formula & symmetry & functional & remark & bulk modulus [GPa] \\
\hline
GeNb3C3Sn & R3m & PET-OMAD-S (machine-learned potential) & - & 147 \\
GaCd$_{3}$In$_{2}$Zn$_{2}$Sr$_{2}$ & C2, #5 & PET-OMat-S (machine-learned potential) & doubtful: it relaxed to a cell whose proportions differ from the given one's by over 8% & 40 \\
CuYOTe & P4/nmm, #129 & PET-OMat-S (machine-learned potential) & - & 73 \\
InGa$_{3}$PBi$_{3}$ & Amm2, #38 & PBEsol & - & 44 \\
MgGeSnS$_{3}$ & P3m1, #156 & PBEsol & - & 70 \\
ordered HfTa$_{0.5}$Nb$_{1.5}$C$_{2}$ & C2, #5 & PET-OMAD-S (machine-learned potential) & - & 208 \\
TaSiAs & P4/nmm, #129 & PET-OMAD-S (machine-learned potential) & - & 162 \\
La$_{2}$YLuPSbBi$_{2}$ & Pm, #6 & PBEsol & - & 63 \\